| compound | symmetry | case | method | result |
|---|---|---|---|---|
| molybdenum | Im-3m | interstitial sulfur atom at the 1/2⟨111⟩ edge dislocation, Burgers vector b = 1/2⟨111⟩, ξ = ⟨112⟩, glide on (110), linear defect density of 1 per 7.7 Å | PBEsol | distance between S and its closest neighboring atom at the core 2.26 Å; net charge of S at the dislocation core from Löwdin population analysis 0.12 e; distance of the lowest-energy site from the dislocation core centre 1.4 Å; Voronoi excess volume of its most favourable core site before segregation 6.9 % |
| GaAs | F-43m | S on As's site at the Ga core of the 90° Shockley partial, Burgers vector 1/6⟨112⟩, line along ⟨110⟩, glide plane (111), core structure: glide set, with the double-period reconstruction, one defect per 16.0 Å of line | r2SCAN | nearest-neighbor distance of S in bulk, q = +1 2.49 Å; net charge on the sulfur atom from Löwdin population analysis, for the bulk defect with total charge +1 -0.10 e |